First-principles data

Crystal, System, Functional, Remark, "Core-level O 1s binding energy (from the vacuum level of the adsorbate-free surface, calibrated to one measured line) [eV]", Core-level O 1s binding-energy shift (relative to the substrate's own line) [eV], Initial-state part of the O 1s shift (relative to the substrate's own line) [eV], Final-state (screening) part of the O 1s shift (relative to the substrate's own line) [eV]
"dehydrated amorphous SiO2 with strained, exposed Si sites and 1.4 free OH/nm²", "O atom (bonded to H and C, and to Si of the surface) of intact adsorbed MeOH, coverage 0.69 per nm²", r2SCAN ΔSCF on r2SCAN+rVV10 geometries, "its lab check passed, but had no case like this; one small patch, and a learned potential made the glass; the surface is metastable, as it has a lower form", 541.53, 3.36, 2.92, 0.44